Simulation summary

| formula | space group | system | theory | remark | result |
|---|---|---|---|---|---|
| Heusler MnCo$_2$Si | - | Zn dopant on a Co site, site fraction 1/16 | DFT (r2SCAN) | - | DOS near E$_F$ (about ±0.4 eV) 0.357 states/eV per atom; spin polarization near the Fermi level 45.67 %; maximum local spin moment 3.222 μ_B |
| Mg$_3$PtPd$_2$Ga$_3$ (10$\bar{1}$0) surface | P$\bar{6}$2m | 12.0 Å slab | TM | doubtful: it includes the strain energy of another functional's geometry | surface formation energy 1.47 J m⁻² |
| PbSnSe$_2$ (100) surface | P4/nmm | 8.7 Å slab | HISS | - | E$_{vac}$ − E$_{CBM}$ 3.55 eV |
| TiPt$_9$Pd$_2$ | P4/mmm | neutral Ti antisite on the Pt site (site 1 of 4), simulation box of 24 atoms | PBEsol+DMFT | - | largest screened d-shell local moment in the paramagnetic phase 0.196 μ_B; max. d-shell μ$_{inst}$ 1.586 μ_B |
| Ba4Si2Te7S | Pm | - | DFT (r2SCAN) | - | formation energy from the elements -1.36 eV per atom |
| SrGe$_2$P$_2$ | R$\bar{3}$m | - | r2SCAN+rVV10 | - | unit-cell parameter a 3.878 Å; unit-cell parameter c 25.16 Å; density 4.484 g/cc; mean NN distance 2.618 Å; average interlayer spacing 8.386 Å |
| Co$_2$Pt$_3$Ni$_4$ | C2/m | - | rMS-RPBEl | - | DOS near E$_F$ (about ±0.4 eV) 0.939 states/eV per atom; spin polarization near the Fermi level -57.33 %; maximum local spin moment 2.020 μ_B |
| ordered Sn$_{0.4}$Ge$_{0.6}$Se$_{0.4}$Te$_{0.6}$ (11$\bar{2}$0) surface | R3m | 6.3 Å slab | hybrid DFT (HSE06) | - | valence band maximum below the vacuum level 5.09 eV |
| Ca5AuZn4 | P4/mmm | - | SG4 | doubtful: it includes the strain energy of another functional's geometry | formation energy from the elements -0.27 eV per atom |
| Ge$_2$Si$_2$C (100) surface | Imm2 | 7.1 Å slab | r2SCAN+rVV10 | doubtful: the cells may differ in a second way, such as a distortion that only some of them made, so their differences needn't come from the stated change | DOS near E$_F$ (about ±0.2 eV) 0.220 states/eV per atom |
| IrRh$_3$ (111) surface | Pm$\bar{3}$m | 4.4 Å slab | HSE12s | - | computed energy band gap 0.00 eV |
| Ta$_5$VMo$_4$ (101) surface | P4/mmm | 9.4 Å slab | hybrid DFT (HSE06) | doubtful: it includes the strain energy of another functional's geometry | surface formation energy 3.28 J m⁻² |